Calculated properties

r2SCAN+U predicts that Ba3V4(PO4)6 [P21] has an average volume per atom of 13.2 Å3/atom.